Computed values

When In$_{2}$AlGaSb$_{2}$As$_{2}$ (space group Pc, #7) (superlattice with a 2 + 2 repeat) is calculated with PET-OMAD-S (machine-learned potential), the mean atomic volume is 28.5 Å³/atom.
We ran GFN1-xTB (tight binding) on zinc-blende AlP (space group F-43m) and found that its mean atomic volume is 21.5 Å³/atom.